DFT results

Ta3NbIn2C2 [P3m1] by r2SCAN meta-GGA (remark: metallic, and in good metals electrons carry most of the heat) => K/μ 1.67, longitudinal acoustic velocity 5.27 km/s, transverse wave speed c<sub>T</sub> 3.04 km/s, average speed of sound 3.38 km/s, θ<sub>Debye</sub> 402 K, glass limit of κ<sub>lat</sub> 1.0 W/(m·K)
Fe3Ni2Pt2 [C2/m] by r2SCAN meta-GGA => G 64.7 GPa, Young modulus 176 GPa, Poisson's ratio 0.36, density 12.6 g/cc, bulk modulus of elasticity 206 GPa, universal anisotropy 1.9
Ca<sub>2</sub>MgPd<sub>2</sub>Ga<sub>5</sub> [No. 127] by r2SCAN meta-GGA => bandwidth of hyperbolic dispersion 0.00 eV, mean imaginary part of the interband dielectric function from 800 to 2500 nm 49
TlLuBeS<sub>3</sub> [No. 63] by r2SCAN meta-GGA => S 3p electron count per atom (filled states) 4.6, occupied S 3p band center relative to the valence band maximum -2.47 eV
TaNbCo<sub>2</sub>Sn<sub>2</sub> [No. 6] by r2SCAN meta-GGA => energy spacing of the two uppermost valence bands 0.00 eV
GaTeI7 [Pc] by r2SCAN+rVV10 => average Bader volume of Ga 15.3 Å^3, average Bader volume of Te 26.0 Å^3, average Bader volume of I 49.1 Å^3
MgVF<sub>4</sub> [No. 65] by r2SCAN+U => 44 component of the elastic stiffness tensor in Voigt notation 30.6 GPa, 55 component of the elastic stiffness tensor in Voigt notation 56.9 GPa, 66 component of the elastic stiffness tensor in Voigt notation 13.8 GPa
Mg<sub>3</sub>Rh<sub>3</sub>CuZn<sub>2</sub> [No. 189] by r2SCAN meta-GGA => intraband plasma frequency 5.04 eV, RMS Fermi velocity 6.76 ×10⁵ m/s, ρλ 13.8 ×10⁻¹⁶ Ω m², ω<sub>p</sub>,min 4.00 eV, largest principal value of ω<sub>p</sub> 5.49 eV, ρλ along the most favorable axis 12.4 ×10⁻¹⁶ Ω m²
Mn<sub>2</sub>SnCl<sub>6</sub> [No. 162] by r2SCAN+U+rVV10 => magnetization M 0.00 Bohr magnetons per atom
ScPt<sub>2</sub>Au [No. 139] by r2SCAN meta-GGA => real dielectric function ε<sub>1</sub>(633 nm) 3.8, absorptive part ε<sub>2</sub> of the complex permittivity for 633 nm light 30
K<sub>4</sub>Ag<sub>2</sub>AsP [No. 38] by r2SCAN+rVV10 => As 4p electron count per atom (filled states) 4.6, occupied As 4p band center relative to the valence band maximum -1.04 eV, P 3p electron count per atom (filled states) 4.6, occupied P 3p band center relative to the valence band maximum -1.11 eV
Pt<sub>13</sub>Cu<sub>3</sub> [No. 38] by r2SCAN meta-GGA => density of states at the Fermi energy 1.25 per eV per atom